Calculations on cubic IrPdCuGa in #216 (pressurized to 10 GPa) with HSE06 yield a wavenumber of the lowest-lying optical phonon at the Brillouin zone centre (negative if imaginary) of 168.8 cm^-1.